Calculated properties

- amorphous SiO2 of ordinary density, built by bond switching, one H2O molecule: transition-state theory on PBE0-D3(BJ) on r2SCAN+rVV10 geometries (remark: not checked against measurements; the glass is a bond-switching model; may hold only below about 10^4 Pa; uncertain by an order of magnitude or more; a real film may be far more permeable; in some cells a lower path may be missing) log10 of the permeability in mol/(m s Pa) (dilute gas, 25 °C, median over 5 cells) -19.9